{"formula": "Nb5Se2", "sg": "I4/mmm", "xc": "r2SCAN+D3(BJ)", "E_form [eV/atom]": -0.53}